Crystal, Case, Theory, Average nearest-neighbor distance [angstrom], Film thickness t from the outermost nuclear positions [angstrom], Shortest interatomic distance [angstrom]
rock-salt vanadium(IV) carbide(0 0 1) surface, 10.4 Å thin film, PBE, 2.018, 8.427, 1.941